Calculated properties

cubic Ag3AsSe4 in No. 215, -2.4% biaxial strain in the (111) plane, other dimensions held | r2SCAN | strain energy 11.12 meV atom⁻¹ | mean biaxial stress (tension positive) -2.978 GPa
rhombohedral Cd2Zn3SSe4 in No. 160 | r2SCAN | formation energy per atom -0.81 eV atom⁻¹
MnAlPb in Pnma | r2SCAN | calculated E_gap 0.00 eV
hexagonal Mo3WN8 in No. 187 | r2SCAN+rVV10+SOC | mean atomic volume 9.4 A^3/atom
cubic Mg6GeO8 in No. 225, -1.5% biaxial strain in the (001) plane | rigid-ion Morse (force field) | mean atomic volume 10.0 A^3/atom
tetragonal CaPdRuSi2 in No. 119 | HSE06 | average DOS within approximately ±0.2 eV of the Fermi level 0.242 states/eV per atom | modulus of rigidity (Hill average) 83.73 GPa | VRH Young's modulus 206.5 GPa | elastic modulus C11 247.8 GPa | elastic modulus C12 99.33 GPa | elastic modulus C13 70.38 GPa
cubic ScHfRuFe in No. 216 | HSE06 | formation energy per atom -0.32 eV atom⁻¹
cubic TiFeCoIn in No. 216 | vdW-DF2 (remark: without LO-TO splitting) | highest-frequency Γ mode without LO–TO splitting 219 cm^-1